With r2SCAN and r2SCAN+rVV10, we obtain for K2NaAlP2 (Ibam) a highest polar longitudinal frequency of 402 cm-1. With r2SCAN and r2SCAN+rVV10, we obtain for Ca3SbP (Pmmn) a highest polar longitudinal frequency of 317 cm-1.